Cu<sub>2</sub>AuF<sub>8</sub> (C2/m, no. 12)
functional: r2SCAN+rVV10 shifted to the HSE06 gap
n (λ = 589 nm, E at 30° to a): 1.69
b-axis refractive index at 589 nm: 1.77
n (λ = 589 nm, E at 12° to c): 2.17

CaMg (Pm-3m, no. 221)
functional: r2SCAN
DOS at the Fermi level: 0.78 per eV per atom

LaAg2SnSe4 (P2/m)
functional: r2SCAN+rVV10
unscreened free-carrier plasma energy ħω_p: 3.04 eV
lowest bare plasma energy over all polarisations: 2.53 eV
lowest plasmon energy ħω_pl: 14.24 eV
solar absorptance of an opaque sample: 67 %
T<sub>vis</sub> of a 10 nm film: 56 %
width of the photon-energy range with hyperbolic dispersion: 0.00 eV

RbWBr<sub>6</sub> (C2/c, no. 15)
functional: r2SCAN+U+rVV10
E<sub>f</sub>: -0.91 eV atom⁻¹

BaCr<sub>10</sub>O<sub>15</sub> (Cmce, no. 64)
functional: r2SCAN+U
separation of the two highest valence bands in the VBM spin channel: 0.00 eV

BiGeTe<sub>3</sub> (P2<sub>1</sub>/m, no. 11)
functional: r2SCAN+rVV10
second-order elastic constant C<sub>11</sub>: 52.3 GPa
second-order elastic constant C<sub>12</sub>: 23.7 GPa
second-order elastic constant C<sub>13</sub>: 24.1 GPa
second-order elastic constant C<sub>22</sub>: 68.2 GPa
second-order elastic constant C<sub>23</sub>: 19.7 GPa
second-order elastic constant C<sub>33</sub>: 39.5 GPa

Ta2W (Cmcm)
functional: r2SCAN
width of the photon-energy range with hyperbolic dispersion: 0.00 eV
average interband ε₂ between 800 and 2500 nm: 35

Pd<sub>5</sub>ZnSb (P4/mmm, no. 123)
functional: r2SCAN
Drude plasma frequency: 5.10 eV
Fermi-surface rms average of v<sub>F</sub>: 7.48 ×10⁵ m/s
bulk resistivity × electron mean free path: 15.0 ×10⁻¹⁶ Ω m²
plasma frequency along the direction where it is lowest: 4.66 eV
largest principal plasma frequency: 5.89 eV
electrical resistivity times electron mean free path (ρ·λ) for transport along the best axis: 11.7 ×10⁻¹⁶ Ω m²